Calculated properties

* initially clean Mo(110) with 4.8 F atoms added per nm², recoil ejection of MoF from the surface, kick along the outward normal to the group MoF as a whole with ligands that it shared with its neighbours, which has 10 Mo-Mo, 1 Mo-F and 2 F-Mo bonds to the surface and whose Mo lies 1.37 Å below the highest atom, 0.84 nm² cell at 0 K, one trajectory after a recoil of 9.81 eV: r2SCAN molecular dynamics MoF kinetic energy perpendicular to the surface at 14.33 fs 8.13 eV, MoF kinetic energy perpendicular to the surface at 29.41 fs 5.87 eV, MoF kinetic energy perpendicular to the surface at 46.13 fs 4.61 eV, MoF kinetic energy perpendicular to the surface at 63.99 fs 3.63 eV, MoF kinetic energy perpendicular to the surface at 86.7 fs 2.59 eV, MoF kinetic energy perpendicular to the surface at 112.85 fs 1.72 eV